Au2Rh3Th [Cmmm] by DFT (r2SCAN) → calculated bandgap 0.00 eV
RbNaTeO3 [P21/c] by hybrid DFT (HSE06) → calculated bandgap 4.84 eV
Nb3Al4O14 [P-1] by DFT (r2SCAN) → calculated bandgap 0.63 eV
rubidium niobate [P2/c] by hybrid DFT (HSE06) → calculated bandgap 5.11 eV
HgCdSi2As4 [I-4] by hybrid DFT (HSE06) → calculated bandgap 0.97 eV
In2Ni2O7 [Fd-3m] by B3LYP → calculated bandgap 2.65 eV
CdPbS2 [Fd-3m] by DD-r2SCANH with spin-orbit coupling → calculated bandgap 1.84 eV
GaCu2BTe4 [I-4] by r2SCAN+rVV10 → calculated bandgap 1.00 eV